Calculations on a Cl atom (bonded to Si of the surface) of reacted HfCl4 (split into Cl3Hf (on Si) and Cl (on Si)) on bare Si(111), with adatoms and rest atoms (2×2) (coverage 0.65 per nm²) with HSE06 ΔSCF on r²SCAN+rVV10 geometries (remark: its lab check passed, but had no case like this; the real surface's full reconstruction is left out; other products may be lower) yield a core-level Cl 2p3/2 binding energy (from the vacuum level of the adsorbate-free surface, calibrated to one measured line) of 203.85 eV.
With ωB97X-D3(BJ), we obtain for the encounter complex in the gas-phase protolytic reaction of InF3 with HCl yielding InClF2 and HF (singlet) a In-F distance (bond that the reaction breaks) of 1.96 Å, a In-F Mayer bond order (bond that the reaction breaks) of 0.77, a H-Cl distance (bond that the reaction breaks) of 1.30 Å, a H-Cl Mayer bond order (bond that the reaction breaks) of 0.91, a In-Cl distance (bond that the reaction forms) of 2.67 Å and a In-Cl Mayer bond order (bond that the reaction forms) of 0.35.
Calculations on a Cl atom (in BCl2; bonded to B, and to Ru of the surface; one of 2 alike) of the adsorbed product of the step BCl3 → BCl2* + Cl* on Ru(0001) (clean surface) (coverage 0.99 per nm²) with PBEsol ΔSCF on r²SCAN+rVV10 geometries (remark: its lab check passed, but had no case like this; the product may have lower forms) yield a core-level Cl 2p3/2 binding energy (from the Fermi level, calibrated to one measured line) of 199.16 eV.
With r²SCAN+rVV10, we obtain for the etch step (*N)2(*NH)SiCl + HF(g) → (*N)2(*NH)SiF + HCl(g) (HF replacing Cl) on β-Si$_{3}$N$_{4}$(0001) slab capped with 6.0 NH$_{2}$/nm² and 6.0 NH/nm² (1.50 nm² cell) (remark: so low a frequency is only rough) a lower bound on the transition state's imaginary frequency of 102 cm-1.
With RPBE + harmonic transition-state theory on rescaled r²SCAN geometries and vibrations, we obtain for Cl diffusing interstitially in CuAl$_{2}$ (space group I4/mcm) (in the slowest direction, within the (001) plane) (remark: not checked against measurements; most of the impurity would be trapped at vacancies, so a measured diffusivity would be lower) a log10 of the diffusivity in m²/s (100 °C) of -27.5, a log10 of the diffusivity in m²/s (400 °C) of -17.9, a log10 of the diffusivity in m²/s (800 °C) of -13.5, an activation energy of diffusion (Arrhenius slope at 400 °C) of 1.60 eV and a log10 of the diffusion prefactor D0 in m²/s (400 °C) of -6.0.
Calculations on a free-standing (10-10) film of 6 cation layers cut from wurtzite (P63mc) AlN (2×1 cell, with 2 HCl taken up on each face per 31 Å² cell) with r²SCAN+rVV10 (remark: not checked against measurements) yield a surface stress along the cell's 6.20 Å edge (positive if tensile) of -2.88 N/m, a surface stress perpendicular to the cell's 6.20 Å edge (positive if tensile) of -1.67 N/m and a magnitude of the shear surface stress along the cell's 6.20 Å edge of 0.00 N/m.
With ωB97M-V/SMD//B3LYP-D4, we obtain for the aqueous cleavage of the Si-O bond of SiF3-OGe(OH)3 (a cluster model of SiGe's oxide) by water (helped by H3PO4) (3 further explicit waters, etchant at 1 mol/L, associative path) (remark: this method missed its lab check) a gas-phase electronic part of the Gibbs energy barrier at 25 °C of -41.7 kJ/mol, a continuum solvation part of the Gibbs energy barrier at 25 °C of 5.2 kJ/mol, a zero-point part of the Gibbs energy barrier at 25 °C of 11.7 kJ/mol, a thermal enthalpy part of the Gibbs energy barrier at 25 °C of -5.4 kJ/mol and an entropic (-TΔS) part of the Gibbs energy barrier at 25 °C of 71.5 kJ/mol.
With CCSD(T)//PBE0-D3(BJ), we obtain for the gas-phase reaction Si(nPr)F3 → SiF3 + nPr a bond dissociation enthalpy at 298 K of 411.8 kJ/mol.
Calculations on polar orthorhombic (Pca21) HfO2 (clamped to the polar phase's (111) plane at +3% biaxial strain, in its own lowest orientation) with r²SCAN+rVV10 (remark: not checked against measurements) yield a calculated band gap of 4.92 eV.
With ωB97M-V//ωB97X-D3(BJ), we obtain for gaseous SFBr (name: bromofluorosulfur) a S 3p share of the orbital emptied by vertical ionization of 64 %, a Br 4p share of the orbital emptied by vertical ionization of 27 %, a F 2p share of the orbital emptied by vertical ionization of 8 % and a root-mean-square radius of the orbital emptied by vertical ionization of 1.6 Å.
With HSE06 on r²SCAN geometries, we obtain for an O atom (bonded to 2 In, 1 Ga and 1 Zn; 3.69 Å from the defect) at interstitial H (charge -1; as a hydroxyl; nearest metals Zn at 2.6 Å, Ga at 2.6 Å, Ga at 2.7 Å, In at 3.3 Å and In at 3.3 Å) in amorphous 1:3:2 indium-gallium-zinc oxide (remark: such values missed their lab check; a learned potential made the glass; metals trap two of the electrons, and in HSE06 such forms are almost never as stable as charge +1) a quadrupole coupling C_Q of ¹⁷O of 3.46 MHz.
Calculations on a two-atom system of uncharged P and Br in free space (lowest electronic state found, relative to the separate atoms) with scalar-relativistic r²SCAN (remark: not checked against measurements) yield an interaction energy (0.2 Å apart) of 9873.0 eV, an interaction energy (0.25 Å apart) of 6111.9 eV, an interaction energy (0.3 Å apart) of 3964.5 eV, an interaction energy (0.35 Å apart) of 2701.3 eV, an interaction energy (0.4 Å apart) of 1926.9 eV and an interaction energy (0.45 Å apart) of 1425.5 eV.
Calculations on an O atom (in C5O5W; bonded to C, and to Mo of the surface) of reacted W(CO)6 (split into C5O5W (on Mo and O) and CO (on Mo)) on Mo(110) with one threefold-site O atom per two top-layer Mo atoms (2×1 periodicity) (coverage 0.89 per nm²) with RPBE ΔSCF on r²SCAN+rVV10 geometries (remark: its lab check passed, but had no case like this; other products may be lower) yield a core-level O 1s binding energy (from the Fermi level, calibrated to one measured line) of 532.24 eV.
Calculations on SiI3N(C(CH3)(NCH3))(CH3) adsorbed on Ru/Si-terminated CsCl-type RuSi(110) with RPBE//rev-vdW-DF2 (remark: the same calculation in rev-vdW-DF2 missed its lab check; a lower, chelated state may have been missed) yield an adsorption energy (negative if bound) of 1.06 eV and a formation energy (against CH4(g), NH3(g), SiH4(g), HI(g) and H2(g)) of 4.37 eV.
Calculations on monoclinic (P21/c) ZrO2 with Al on 12.5% of the cation sites and Nb on 12.5% of the cation sites (stress-free, one quasi-random Zr24Al4Nb4O64 cell) with r²SCAN+rVV10 yield a mean static permittivity (at fixed strain) of 21.1, a lowest principal static permittivity (at fixed strain) of 17.4, a middle principal static permittivity (at fixed strain) of 21.9 and a highest principal static permittivity (at fixed strain) of 24.0.
With B3LYP-D4/C-PCM, we obtain for the intermediate in the aqueous cleavage of the Si-N bond of Si(OH)3-N(SiH3)2 (a cluster model of silicon nitride) by HF with HCl (3 further explicit waters, etchant at 1 mol/L, its parts already together, associative path; at this point: adduct) a Si-N distance (bond to the leaving group) of 2.048 Å, a Si-F distance (new bond) of 1.688 Å and an angle between the new bond and the bond to the leaving group of 177 degrees.
With B2GP-PLYP-D3(BJ)//ωB97X-D3(BJ), we obtain for the gas-phase dissociative electron attachment e⁻ + AlMe2(vinyl) → AlMe(vinyl)⁻ + CH3 (remark: not checked against measurements) a thermochemical threshold energy at 0 K of 2.54 eV.
With HSE06-D3(BJ) on r²SCAN+rVV10 geometries, we obtain for one H2O molecule on free-standing monolayer 1H-MoS2 with two S vacancies, one in each face and as close as they can be (remark: r2SCAN+rVV10 missed its lab check on the few such cases measured; the molecule can also react with the sheet) an adsorption energy (in its physisorption well, negative if bound) of -0.210 eV.
With HISS + transition-state theory with a kT/h prefactor, we obtain for an As dangling bond, one As, one Ga and one In backbond, near the Al$_{2}$O$_{3}$/In$_{0.5}$Ga$_{0.5}$As(001) interface with As-terminated In$_{0.5}$Ga$_{0.5}$As (1.4 Å into the In0.5Ga0.5As from interface 2, the lower As-terminated (001) face of In0.5Ga0.5As against Al2O3, total charge 0, reaction: As-H → bare As + H in a nearby bond) (remark: one path at one site in one model; the bonds that change differ from those named; the reactants have a lower arrangement; not checked against measurements) a log10 of the zero-point-corrected forward rate per second (at 125 °C) of 3.5 and a log10 of the zero-point-corrected forward rate per second (at 400 °C) of 7.6.
Calculations on Nb$_{2}$B$_{3}$ (space group Cmcm) (r2SCAN structure, axes c < a < b) with LAK yield a ballistic conductance per area (across the (001) plane) of 0.806 ×10¹⁵ S/m², a ballistic conductance per area (across the (100) plane) of 0.718 ×10¹⁵ S/m², a ballistic conductance per area (across the (010) plane) of 0.555 ×10¹⁵ S/m², a ballistic conductance per area (across the (110) plane) of 0.715 ×10¹⁵ S/m², a ballistic conductance per area (across the (101) plane) of 0.734 ×10¹⁵ S/m² and a ballistic conductance per area (across the (011) plane) of 0.803 ×10¹⁵ S/m².
With PBE0-D3(BJ)//ωB97X-D3(BJ), we obtain for the dipolar dissociation (DD) channel e⁻ + InH$_{2}$(OH$_{2}$) → H⁻ + [InH(OH$_{2}$)]⁺ + e⁻ (gas phase) (remark: not checked against measurements) a thermochemical threshold energy at 0 K of 8.04 eV.
Calculations on the point defect Ru$_{B}$ in c-BN with r²SCAN (remark: the spin is unsure) yield a local moment on the Ru atom (charge 0, in its PAW sphere) of 0.60 μB, a local moment on the Ru atom (charge -1, in its PAW sphere) of 1.16 μB and a local moment on the Ru atom (charge -2, in its PAW sphere) of 1.67 μB.
Calculations on the reaction O-[C5H15N2Si]* + MoCl5 → O-MoCl4* + [C5H15N2Si]Cl at a full inhibitor layer of tris(dimethylamino)(methyl)silane (bound by SiMe(NMe2)3 + H* → SiC5H15N2* + C2H7N; 1.4 per nm²) on amorphous SiO$_{2}$ film surface with an areal OH density of 4.1/nm² (1.45 nm² cell) with HSE06-D3(BJ)//r²SCAN+rVV10 (remark: not checked against measurements; one patch of a glass that a learned potential made; the slab has a lower form) yield a reaction energy (from the separated reactants to the adsorbed products) of 0.01 eV and a reaction energy (from the separated reactants to the separated products) of 0.20 eV.
With HSE, we obtain for the V$_{N}$–Sc$_{Ga}$ pair in wurtzite GaN (net spin 0 μB at charge +1 and 1 μB at charge 0) (remark: such energies were too low in their lab check) a vertical photoionization energy (electron release from charge 0) of 1.19 eV and a vertical emission energy if radiative (hole capture at charge 0) of 2.03 eV.